tetragonal VNbN2 [P4/mmm] by SevenNet-l3i5 (machine-learned potential) → formation energy -0.90 eV per atom
ZrCo6Ge3Si3 [P-6m2] by GGA-PBEsol → formation energy -0.52 eV per atom
alpha-ruthenium tetraphosphide by LAK → formation energy -0.46 eV per atom
orthorhombic GaIn2W2C [Amm2] by GGA-PBEsol → formation energy 0.42 eV per atom
tetragonal SiSn [I-4m2] by r²SCAN (remark: doubtful: it includes the strain energy of another functional's geometry) → formation energy 0.47 eV per atom
Li2TaNbO6 [R3] by SevenNet-0 (machine-learned potential) → formation energy -2.63 eV per atom
hexagonal Pd2LaSi3 [P6/mmm] by GGA-PBEsol → formation energy -0.72 eV per atom
monoclinic Lu2BiLaO6 [Pm] by SCAN (remark: doubtful: it includes the strain energy of another functional's geometry) → formation energy -3.10 eV per atom
tetragonal InCu [P4/mmm], started as Cmmm by PBE+D3(BJ) (remark: doubtful: it includes the strain energy of another functional's geometry) → formation energy 0.17 eV per atom
rhombohedral TiMg2SiO6 [R3] by r²SCAN → formation energy -3.12 eV per atom
hexagonal ZnPbSe2 [P6_3mc] by PET-MAD-S 1.6 (machine-learned potential) → formation energy -0.61 eV per atom
hexagonal Cu6PtIr [P-6m2] by GGA-PBE (remark: doubtful: it includes the strain energy of another functional's geometry) → formation energy 0.05 eV per atom
tetragonal InVO4 (indium vanadate) [I4_1/a] by MS2 (remark: doubtful: it includes the strain energy of another functional's geometry) → formation energy -2.12 eV per atom
tetragonal Ga2Co3Ir2Fe3 [P4mm] by GGA-PBE → formation energy -0.17 eV per atom
trigonal Al6P2As3Sb [P3m1] by PET-OMat-S (machine-learned potential) → formation energy -0.21 eV per atom
orthorhombic TaMnBa3O7 [Aea2] by PBE+U → formation energy -3.08 eV per atom